At the rev-vdW-DF2 level, the band of the Rh-C stretch of CH3 bonded to Al and Rh (one mode per cell) at the reacting site after the step AlMe3 → AlMe2* + Me* on bare (111)-oriented Rh (in-plane cell area of 1.0 nm²) (remark: not checked against measurements; the product may have lower forms) shows an out-of-plane IR intensity per cell of 1.3 km/mol.
At the HSE06 level, Sn on Y's site in cubic Y2O3 (space group Ia-3) (charge 0, spin 1/2, on the Y site with 6 O at a mean 2.28 Å, about S6 symmetry) (remark: this charge is never the stable one) shows a N↑ − N↓ summed over all O atoms of 0.58 electrons, a N↑ − N↓ summed over all Sn atoms of 0.35 electrons and a N↑ − N↓ summed over all Y atoms of 0.07 electrons.